DFT results

* Hf2ZrSSe5 (Cm), +2% biaxial strain in the (001) plane, other dimensions held: HSE06+D3 calculated electronic band gap 1.45 eV
* AuTiZn4 (#191): rMS-RPBEl N(E) within ~0.2 eV of E_F 0.494 states/eV per atom
* CsH6InLiRb (#156), (0001)-plane biaxial strain: -1.6%: DFT (r2SCAN) calculated electronic band gap 2.17 eV
* CNbTa (#69): SevenNet-l3i5 (machine-learned potential) ΔE_f -0.13 eV atom⁻¹
* AsGa2In2P3 (#5): PET-OMAD-S (machine-learned potential) ΔE_f -0.28 eV atom⁻¹
* Ba2Ga4InMgZn2 (#21), ε_biax = -1.5% in the (001) plane, all other strains zero: DFT (r2SCAN) energy relative to the unstrained structure 4.152 meV per atom, direction-averaged in-plane stress σ_ip (positive for tension) -1.949 GPa
* Al3InO10Si2 (#34): hybrid DFT (HSE06) calculated smallest direct gap 5.948 eV
* MoNb2O8 (#1), ε_biax = +2.4% in the (001) plane, all other strains zero: DFT (PBEsol) calculated electronic band gap 2.03 eV